First-principles data

r2SCAN meta-GGA predicts that Pd7P2Te [I4/mmm] has a CIE L* of 74, an a* (CIELAB colour) of 2, a CIELAB b* of 1 and a C* value in CIELAB color space of 2.
HSE06 hybrid DFT gives MgFeTiO4 [P4_122] a magnitude of the largest Fe magnetic moment within atomic spheres of 3.35 μ_B.
r2SCAN meta-GGA gives Ta5W11 [Pm] a ΔEf of -0.09 eV atom⁻¹.
r2SCAN meta-GGA predicts that HoBiCd2O6 [R3] has a valence-band separation Ev1 − Ev2 of 0.00 eV.
r2SCAN meta-GGA predicts that La2Ni2Al [P4/mbm] has an electronic DOS at the Fermi energy of 0.70 per eV per atom.
r2SCAN shifted to the HSE06 gap gives Sr2(BO3)Br [P-3m1] an absorption threshold for vertical transitions at α = 1 μm⁻¹ of 5.94 eV, a theoretical onset energy in excess of the band gap Eg of 1.22 eV, an absorption threshold for vertical transitions at α = 10 μm⁻¹ of 6.85 eV, a direct absorption coefficient at 589 nm of 0.00 per μm and a limiting efficiency of a 0.5-micrometre-thick solar cell based on the direct absorption spectrum of 0.0 %.
r2SCAN meta-GGA predicts that Na3SnSi3O9F [C2/m] has a main component Vzz of the EFG tensor at Sn of 3.80 ×10²¹ V/m², an asymmetry parameter of the electric field gradient at Sn of 0.15, a main component Vzz of the EFG tensor at F of -0.86 ×10²¹ V/m² and an asymmetry parameter of the electric field gradient at F of 0.66.
r2SCAN meta-GGA gives Na3Sm2YS6 [C2/m] a CBM effective mass of 0.56 m0.
r2SCAN meta-GGA predicts that YCu9Ag2 [R-3m] has a rigidity modulus of 46.2 GPa, a Young's modulus of 124 GPa, a Poisson ratio (ν) of 0.34, a D_calc of 8.70 g/cm^3, an incompressibility K of 127 GPa and an elastic anisotropy index Aᵁ of 0.08.
r2SCAN meta-GGA gives FrHS2O7 [P-1] a valence-band separation Ev1 − Ev2 of 0.01 eV.
r2SCAN meta-GGA predicts that Co3Si4 [C2/m] has a mean atomic volume of 12.4 Å^3/atom.
r2SCAN+U gives TlPbCeBr6 [P-31c] a magnitude of CQ(Br) of 82.0 MHz and a maximum bromine nuclear quadrupole resonance (NQR) frequency of 43.3 MHz.
r2SCAN+U+rVV10 predicts that PbHgMn2Cl8 [P2/m] has an E above hull of 56 meV atom⁻¹, a D_calc of 4.41 g/cm^3 and a ΔEf with SOC of -1.271 eV atom⁻¹.
r2SCAN meta-GGA gives SrTm2O4 [Pnma] a 11 component of the elastic stiffness tensor in Voigt notation of 201 GPa, a 12 component of the elastic stiffness tensor in Voigt notation of 75.8 GPa, a 13 component of the elastic stiffness tensor in Voigt notation of 72.7 GPa, a 22 component of the elastic stiffness tensor in Voigt notation of 304 GPa, a 23 component of the elastic stiffness tensor in Voigt notation of 93.5 GPa and a 33 component of the elastic stiffness tensor in Voigt notation of 251 GPa.
r2SCAN meta-GGA gives YPd7Bi2 [I4/mmm] a CIE L* of 81, an a* (CIELAB colour) of -2, a CIELAB b* of 4 and a C* value in CIELAB color space of 4.
r2SCAN meta-GGA gives Sc5ZnSn3 [P63/mcm] a per-atom electron population of the occupied Sn(5p) states of 3.4 and an occupied Sn 5p band centre relative to EF of -2.47 eV.
r2SCAN meta-GGA gives YMg [P4/nmm] a first-neighbor distance r(Mg–Mg) of 3.11 Å and a closest Y–Mg contact distance of 3.41 Å.
r2SCAN meta-GGA predicts that SrZn11 [I4_1/amd] has an ε2^inter(3 eV) of 14 and an ε2^inter(5 eV) of 3.3.
HSE06 hybrid DFT predicts that Li2MnSiS4 [Pna2_1] has a theoretical VBM–CBM gap of 3.84 eV.
r2SCAN meta-GGA gives Fe4Co3Ir [P4/mmm] a rigidity modulus of 106 GPa, a Young's modulus of 271 GPa, a Poisson ratio (ν) of 0.28, a D_calc of 10.2 g/cm^3, an incompressibility K of 207 GPa and an elastic anisotropy index Aᵁ of 0.76.
r2SCAN meta-GGA predicts that Sc5Ir4Si10 [P4/mbm] has an average Bader volume of Sc of 11.0 Å^3, an average Bader volume of Ir of 25.2 Å^3 and an average Bader volume of Si of 15.5 Å^3.
r2SCAN meta-GGA predicts that LiTbS2 [R-3m] has a magnitude of CQ(S) of 0.492 MHz and a maximum sulfur nuclear quadrupole resonance (NQR) frequency of 0.246 MHz.
r2SCAN+U+rVV10 gives CuCdCl4 [C2/c] a mean atomic volume of 22.7 Å^3/atom.
r2SCAN meta-GGA predicts that LaCuTa2O7Cl [P4/mmm] has a theoretical VBM–CBM gap of 0.87 eV.